Simulation summary

With ab initio molecular dynamics (PBEsol, at a learned potential's melting point), we obtain for MgAu3Al5 (Imm2) (temperature: melting, phases: both) (remark: with its light atoms made heavier) an AIMD mean atomic diffusivity in the liquid at the calculated T_m of 0.8 10⁻⁵ cm²/s.